{"compound": "HfZr₂N₃(1 0 0) slab", "space_group": "P2₁/m, No. 11", "system": "5.6-Å-thick slab", "method": "MACE-MPA-0 (machine-learned potential)", "specific surface energy [J m⁻²]": 2.35}